Calculated properties

When an S vacancy with added O near the interface of amorphous Al2O3 on monolayer MoS2 (z = 1.5 Å into the MoS2 monolayer, with z = 0 at interface 1) is calculated with HISS (remark: one site in one model; not checked against measurements), the passivation reaction energy (negative = exothermic) with O2 molecules as the reservoir, EF at mid-gap of monolayer MoS2 is -4.14 eV and the passivation reaction energy (negative if exothermic) from H2O, releasing H2 (Fermi level at mid-gap of monolayer MoS2) is -1.38 eV.